{"formula": "SrYBS4", "sg": "P21/m", "case": "neutral point defect Vac_B, 28-atom supercell", "xc": "r2SCAN+D3(BJ)-ATM", "calculated widest gap in the density of states around EF [eV]": 1.835, "calculated ε(lowest unoccupied) − ε(highest occupied) [eV]": 0.000}
{"formula": "ordered Ba0.5Ca0.5Mg0.5Zn0.5", "sg": "F-43m", "case": "neutral point defect Vac_Zn, 32-atom supercell", "xc": "PBEsol", "DOS near EF (about ±0.4 eV) [states/eV per atom]": 0.848}
{"formula": "ordered ZrIn0.5Al0.5", "sg": "I-4m2", "case": "(100) facet, film 6.2 angstroms in thickness", "xc": "PBEsol", "calculated band gap [eV]": 0.0}
{"formula": "CoAg2Cu3", "sg": "P-3m1", "xc": "PBEsol", "DOS near EF (about ±0.2 eV) [states/eV per atom]": 0.544, "spin polarization around the Fermi energy [%]": -44.02, "polycrystalline shear modulus in the Voigt-Reuss-Hill approximation [GPa]": 53.90, "polycrystalline Young's modulus (Hill) [GPa]": 144.7, "elastic stiffness coefficient c11 [GPa]": 253.7, "elastic stiffness coefficient c12 [GPa]": 120.6}